{"formula": "orthorhombic F6LiRbZr", "sg": "Cmcm", "xc": "r2SCAN", "volume per atom [Å³ per atom]": 15.5}